First-principles data

crystal, symmetry, case, lab value, functional, remark, result
MgAl₂CGe, No. 156, uniaxially strained by -1.2% along [0001], -, GGA-PBE, -, calculated band gap 0.00 eV
CePbCuO₄, No. 107, -, -, SevenNet-0 (machine-learned potential), -, volume 15.5 Å³ per atom
YAgVO₄, No. 129, -, -, r²SCAN, -, largest spin moment on one atom 0.290 μB
PbSi₂C₂Sn, No. 44, -, -, r²SCAN, -, energy of formation 0.30 eV per atom
Mg, Fm-3m, -, "Mg (A3, P63/mmc): Poisson's ratio 0.291 (298 K); Mg (P63/mmc): shear modulus 17 GPa (298 K, annealed); Mg (hcp, P63/mmc): Young's modulus 44 GPa (293 K)", MEAM (force field), -, shear modulus (Hill average) 18.29 GPa; Young's modulus (Hill average) 47.06 GPa; elastic constant C11 52.03 GPa; elastic constant C12 29.13 GPa; elastic constant C44 25.03 GPa; Poisson's ratio (Hill average) 0.287
HfTaCN, No. 156, -, -, PET-MAD-S 1.6 (machine-learned potential), -, energy of formation -1.24 eV per atom
chalcopyrite CuGaS2, I-42d, -, "a = 5.35 Å (chalcopyrite, 300 K), density 4.35 g/cm³ (gallite, calculated from X-ray cell)", GGA-PBEsol, -, lattice constant a 5.280 Å; lattice constant c 10.48 Å; density 4.486 g/cm³; mean distance to the nearest neighbour 2.274 Å
ordered MoSe₀.₇₅Te₁.₂₅, No. 6, P = 4 GPa, -, DFT-LDA, "doubtful: the average over energy may be far from the value at the Fermi level itself, and can even change the other way", density of states within about 0.4 eV of the Fermi level 0.344 states/eV per atom
chalcopyrite zinc germanium diarsenide, No. 122, "(001) biaxial strain, ε∥ = +4.5%, ε⊥ = 0", -, SevenNet-l3i5 (machine-learned potential), -, "energy relative to the unstrained cell 35.34 meV/atom; mean in-plane stress, positive in tension 4.819 GPa"
BiFeO₃ (BFO), No. 161, "(0001) biaxial strain, ε∥ = +1%, ε⊥ = 0", -, GGA-PBEsol, not the ground state; doubtful, energy relative to the unstrained cell 1.887 meV/atom
InBAsSb, Pmm2, -, -, PET-OMat-S (machine-learned potential), doubtful: it relaxed to a cell whose proportions differ from the given one's by over 8%, volume 23.3 Å³ per atom
Ni3S4, Fd-3m, +1.5% uniaxial strain along [111], -, GGA-PBEsol, -, "density of states within about 0.4 eV of the Fermi level 0.611 states/eV per atom; energy relative to the unstrained cell 1.361 meV/atom; uniaxial stress, positive in tension 1.923 GPa"
TiO₂ (titania), No. 20, -, "TiO2 (anatase, I41/amd): electron mass 1 m_e (single crystal)", GGA-PBEsol, -, mean electron mass 1.01 electron masses
kesterite copper zinc tin sulfide, -, -2.4% (001) biaxial strain, -, r²SCAN, -, "energy relative to the unstrained cell 6.685 meV/atom; mean in-plane stress, positive in tension -2.218 GPa"
YbTe, Fm-3m, -, -, GGA-PBEsol, 4f levels left out, calculated smallest direct gap 2.235 eV
TeSiO₄, No. 65, -, -, GGA-PBEsol, -, shear modulus (Hill average) 88.41 GPa; Young's modulus (Hill average) 232.1 GPa